{"compound": "SrMg7Al5", "space_group": "Imm2", "method": "r2SCAN", "states at the Fermi level [per eV per atom]": 0.37}
{"compound": "Sc5CoRh2", "space_group": "Pbam", "method": "r2SCAN", "states at the Fermi level [per eV per atom]": 0.42}